DFT results

[HSE06 hybrid DFT] Ca2BiFeO6 (calcium bismuth iron oxide) (space group No. 12): largest absolute integrated magnetization in any Fe atomic sphere = 4.01 Bohr magnetons
[HSE06 hybrid DFT] Pa2NHTe2 (space group No. 72): largest absolute integrated magnetization in any Pa atomic sphere = 0.75 Bohr magnetons
[HSE06 hybrid DFT] SrCu2AlS4 (space group I-42m): largest absolute integrated magnetization in any Cu atomic sphere = 0.22 Bohr magnetons
[HSE06 hybrid DFT] Cs2TlCrBr6 (space group Fm-3m): largest absolute integrated magnetization in any Cr atomic sphere = 2.97 Bohr magnetons
[HSE06 hybrid DFT] Fe2Sc2O7 (iron scandium oxide) (space group No. 227): largest absolute integrated magnetization in any Fe atomic sphere = 3.61 Bohr magnetons
[HSE06 hybrid DFT] Ba2Cu2PtO6 (barium copper platinum oxide) (space group No. 166): largest absolute integrated magnetization in any Cu atomic sphere = 0.62 Bohr magnetons, largest absolute integrated magnetization in any O atomic sphere = 0.12 Bohr magnetons
[HSE06 hybrid DFT] Ba2Pt3NbO12 (space group C2): largest absolute integrated magnetization in any O atomic sphere = 0.46 Bohr magnetons, largest absolute integrated magnetization in any Pt atomic sphere = 0.30 Bohr magnetons
[HSE06 hybrid DFT] K3NiOs2O9 (space group P-3m1): largest absolute integrated magnetization in any Ni atomic sphere = 1.77 Bohr magnetons, largest absolute integrated magnetization in any Os atomic sphere = 0.47 Bohr magnetons, largest absolute integrated magnetization in any O atomic sphere = 0.19 Bohr magnetons
[HSE06 hybrid DFT] PaVI6 (protactinium vanadium iodide) (space group No. 162): largest absolute integrated magnetization in any V atomic sphere = 2.65 Bohr magnetons, largest absolute integrated magnetization in any Pa atomic sphere = 0.95 Bohr magnetons
[HSE06 hybrid DFT] CsMnF4·2H2O (space group No. 15): largest absolute integrated magnetization in any Mn atomic sphere = 3.29 Bohr magnetons
[HSE06 hybrid DFT] Na2TlMoF6 (space group P21/c): largest absolute integrated magnetization in any Mo atomic sphere = 1.72 Bohr magnetons
[HSE06 hybrid DFT] FeRhF6 (space group R-3): largest absolute integrated magnetization in any Fe atomic sphere = 4.12 Bohr magnetons
[HSE06 hybrid DFT] Ag3Ni3PdO8 (silver nickel palladium oxide) (space group No. 12): largest absolute integrated magnetization in any Ni atomic sphere = 0.97 Bohr magnetons, largest absolute integrated magnetization in any O atomic sphere = 0.13 Bohr magnetons
[HSE06 hybrid DFT] CaCrP4O12 (space group C2/c): largest absolute integrated magnetization in any Cr atomic sphere = 3.15 Bohr magnetons
[HSE06 hybrid DFT] BiCrAsO6 (space group C2): largest absolute integrated magnetization in any Cr atomic sphere = 1.68 Bohr magnetons
[HSE06 hybrid DFT] TlNiPdF5 (thallium nickel palladium fluoride) (space group No. 74): largest absolute integrated magnetization in any Ni atomic sphere = 1.75 Bohr magnetons
[HSE06 hybrid DFT] NiOCl (space group Pmmn): largest absolute integrated magnetization in any Ni atomic sphere = 1.20 Bohr magnetons, largest absolute integrated magnetization in any O atomic sphere = 0.16 Bohr magnetons
[HSE06 hybrid DFT] MgFeScO4 (space group Imma): largest absolute integrated magnetization in any Fe atomic sphere = 3.89 Bohr magnetons, largest absolute integrated magnetization in any O atomic sphere = 0.15 Bohr magnetons
[HSE06 hybrid DFT] Tl4V3F10 (space group I4/mmm): largest absolute integrated magnetization in any V atomic sphere = 2.28 Bohr magnetons
[HSE06 hybrid DFT] HfNbTe4 (space group P-3m1): largest absolute integrated magnetization in any Nb atomic sphere = 0.62 Bohr magnetons
[HSE06 hybrid DFT] Sr2InIrO6 (strontium indium iridium oxide) (space group No. 225): largest absolute integrated magnetization in any Ir atomic sphere = 0.92 Bohr magnetons, largest absolute integrated magnetization in any O atomic sphere = 0.10 Bohr magnetons
[HSE06 hybrid DFT] NiPd3Se6 (nickel palladium selenide) (space group No. 146): largest absolute integrated magnetization in any Ni atomic sphere = 1.20 Bohr magnetons
[HSE06 hybrid DFT] CoB2F8 (space group No. 15): largest absolute integrated magnetization in any Co atomic sphere = 2.65 Bohr magnetons
[HSE06 hybrid DFT] CuMg2O3 (copper magnesium oxide) (space group No. 12): largest absolute integrated magnetization in any Cu atomic sphere = 0.72 Bohr magnetons
[HSE06 hybrid DFT] CsDyMnCl6 (cesium dysprosium manganese chloride) (space group No. 149) (remark: 4f moments left out): largest absolute integrated magnetization in any Mn atomic sphere = 4.51 Bohr magnetons
[HSE06 hybrid DFT] RhLaSbO6 (space group No. 149): largest absolute integrated magnetization in any Rh atomic sphere = 0.56 Bohr magnetons, largest absolute integrated magnetization in any O atomic sphere = 0.12 Bohr magnetons
[HSE06 hybrid DFT] Sr3NiRhO6 (strontium nickel rhodium oxide) (space group No. 167): largest absolute integrated magnetization in any Ni atomic sphere = 1.69 Bohr magnetons, largest absolute integrated magnetization in any Rh atomic sphere = 0.57 Bohr magnetons
[HSE06 hybrid DFT] MgCm2VO6 (space group No. 12): maximum magnitude of the sphere-integrated Cm moment = 6.44 Bohr magnetons, largest absolute integrated magnetization in any V atomic sphere = 0.78 Bohr magnetons
[HSE06 hybrid DFT] K2AgPbF8 (space group P-1): largest absolute integrated magnetization in any Ag atomic sphere = 0.57 Bohr magnetons, largest absolute integrated magnetization in any F atomic sphere = 0.11 Bohr magnetons
[HSE06 hybrid DFT] CrMgP2O7 (space group No. 2): largest absolute integrated magnetization in any Cr atomic sphere = 3.07 Bohr magnetons
[HSE06 hybrid DFT] BaTbMn2O6 (barium terbium manganese oxide) (space group No. 14) (remark: 4f moments left out): largest absolute integrated magnetization in any Mn atomic sphere = 3.12 Bohr magnetons
[HSE06 hybrid DFT] Mn2OF2 (space group No. 1): largest absolute integrated magnetization in any Mn atomic sphere = 4.19 Bohr magnetons